La₂Pd₅Ga₅ (space group Pmmm); r2SCAN meta-GGA; La 5d electron count per atom (filled states): 2.0; occupied La 5d band centre relative to EF: -2.43 eV; La 4f electron count per atom (filled states): 0.2; occupied La 4f band centre relative to EF: -2.12 eV; Pd 4d electron count per atom (filled states): 9.2; occupied Pd 4d band centre relative to EF: -3.24 eV
Pr₂PtO₄ (space group Cmce); HSE06 hybrid DFT (remark: 4f levels left out); calculated electronic band gap: 2.02 eV
Sr₃Ge₂Si₂ (space group Immm); r2SCAN meta-GGA; L*: 60; CIELAB a*: 2; CIELAB yellow-blue coordinate b*: -13; C*ab: 14
Ni₂ZrTe₃ (space group P2₁/m); r2SCAN+rVV10; mean Bader charge on nickel atoms: -0.14 e; mean Bader charge on zirconium atoms: 1.65 e; mean Bader charge on tellurium atoms: -0.45 e
In₂GaVO₆ (space group R3); r2SCAN+U; bulk modulus K: 191 GPa
trirutile-type Li₂TiF₆; HSE06 hybrid DFT; calculated minimum direct band gap: 6.79 eV; calculated fundamental gap including spin–orbit effects: 6.78 eV
Mn2Co2IrPtAl2 (space group P-4m2); r2SCAN meta-GGA; atomic volume: 13.0 Å3/atom
Ba₂GeBr₆ (space group P2₁/c); r2SCAN+rVV10; enthalpy of formation: -1.88 eV atom⁻¹